According to r²SCAN, a neutral Ti antisite on the Mg site in tetragonal Li$_2$MgTiO$_4$ (space group I$\bar{4}$m2, tetragonal) (simulation box of 40 atoms) has a computed widest gap near the Fermi level of 3.045 eV and a computed gap between filled and empty levels of 0.000 eV.